{"formula": "La3Ni8Sn", "sg": "R3m", "xc": "DFT (r2SCAN)", "magnetization M [μB/atom]": 0.06}
{"formula": "β′-gadolinium molybdate", "xc": "DFT (r2SCAN)", "magnetization M [μB/atom]": 0.00}